Computed values

formula & space group & case & functional & remark & isotropic ¹⁷O HFCC [MHz] & A$_{dip}$(¹⁷O) (A∥ = A$_{iso}$ + 2A_dip) [MHz] \\
\hline
monoclinic HfO$_2$ & P2$_1$/c & C-on-O substitution next to a N-on-O substitution, charge 0, spin 1/2, on the O site with 4 Hf at a mean 2.20 Å and the O site with 3 Hf at a mean 2.08 Å, about C1 symmetry, nucleus: O with 3 Hf at 2.02 to 2.14 Å, 2.92 Å from the atom with the most spin & r2SCAN on HSE06 geometries & this charge is never the stable one; in a test radical the isotropic part was over 25% off the all-electron value & -10.5 & -4.12 \\